* yttrium platinum borocarbide (YPt$_2$B$_2$C) [#139]: HSE06 (remark: doubtful: it includes the strain energy of another functional's geometry) ΔH$_f$ -0.73 eV atom⁻¹
* silver cadmium iodide (Ag$_2$CdI$_4$) [#111]: PET-MAD-S 1.6 (machine-learned potential) ΔH$_f$ -0.62 eV atom⁻¹
* Rb2SeSO5 [P1]: HSE06 ΔH$_f$ -1.40 eV atom⁻¹
* CsKPdI$_3$Cl [#6]: SevenNet-l3i5 (machine-learned potential) ΔH$_f$ -1.18 eV atom⁻¹
* Rb$_2$TiBr$_4$I$_2$ [#12]: PET-OMat-S (machine-learned potential) ΔH$_f$ -1.49 eV atom⁻¹
* HfAg [#51]: PET-OMAD-S (machine-learned potential) ΔH$_f$ 0.02 eV atom⁻¹
* HfZrCr$_4$ [#216]: r²SCAN ΔH$_f$ 0.13 eV atom⁻¹
* YMg$_5$Pd$_3$Zn$_3$ [#44]: PBEsol ΔH$_f$ -0.41 eV atom⁻¹